DFT results

crystal	space group	system	measured	method	remark	result
NbMoNi₆	P-6m2, hexagonal	-	-	SevenNet-0 (machine-learned potential)	-	G_Hill 56.41 GPa; isotropic Young's modulus in the Voigt–Reuss–Hill (VRH) scheme 155.3 GPa; elastic stiffness coefficient c11 296.6 GPa; elastic stiffness coefficient c12 184.7 GPa; elastic stiffness coefficient c13 155.3 GPa; elastic stiffness coefficient c33 306.4 GPa
LiCuSb	P63mc	-	-	PET-OMAD-S (machine-learned potential)	without LO-TO splitting	highest Γ-point phonon frequency 293 cm-1
Ni₂Ge (dinickel germanide)	P6₃/mmc, hexagonal	external pressure of 15 GPa	-	GGA-PBEsol	-	N(E) within ~0.2 eV of EF 0.559 states/eV per atom
anatase titanium dioxide	-	under uniaxial strain of -2.25% in the [001] direction	-	GGA-PBE	-	average transverse strain 0.662 %
In₂GaAlO₆	P-6m2, hexagonal	biaxially strained by -0.5% in the (0001) plane	-	GW (G₀W₀@PBE)	-	computed bandgap 3.49 eV
SrCaFe2O6	P4/mmm	-	-	TPSS	-	N(E) within ~0.2 eV of EF 0.216 states/eV per atom; spin polarisation near the Fermi level -30.38 %; maximum spin magnetic moment on a single atom 2.841 μ_B
CdGeP₂ (cadmium germanium phosphide)	R3m, rhombohedral	-	-	r2SCAN+D3(BJ)	doubtful	⟨vF⟩ 3.455 10⁵ m/s
TiMo3CN3	P3m1	-	-	DFT-LDA	-	N(E) within ~0.2 eV of EF 0.303 states/eV per atom
Zr₂Ti₂CoPt	C2/m, monoclinic	-	-	EAM (force field)	without LO-TO splitting	highest Γ-point phonon frequency 384 cm-1
W₂Cu	Fm-3m, cubic	-	-	EAM (force field)	without LO-TO splitting	highest Γ-point phonon frequency 248 cm-1
SnWO₅	Pmn2₁, orthorhombic	-	-	PET-OMAD-S (machine-learned potential)	-	highest zone-center phonon frequency of the computed cell 959.5 cm-1
21R-silicon carbide	-	-	a = 3.08, c = 52.89 Å (21R); SiC (phase not stated): density 3.22 g/cm³ (whisker)	GGA-PBEsol	-	length of lattice vector a 3.079 Å; unit cell dimension c 52.86 Å; calculated density 3.223 g/cm3; average nearest-neighbor distance ⟨dNN⟩ 1.885 Å; min. NN distance for Si 1.884 Å
YIn3N4	C2/m	-	-	vdW-DF-cx	-	computed bandgap 0.22 eV
Ga₈Se₅S₃	P3m1, trigonal	-	-	PBE+D3(BJ)	-	electron band mass 0.18 m_0
Mn2Te3	R-3c	+1.6% biaxial strain in the (0001) plane, other dimensions held	-	GGA-PBEsol	-	N(E) within ~0.2 eV of EF 0.721 states/eV per atom; maximum spin magnetic moment on a single atom 2.963 μ_B; elastic strain energy 2.960 meV per atom; direction-averaged in-plane stress σip (positive for tension) 1.386 GPa
Ga₇P₃Sb₄	Imm2, orthorhombic	-	-	PET-OMat-S (machine-learned potential)	-	volume 25.9 Å^3/atom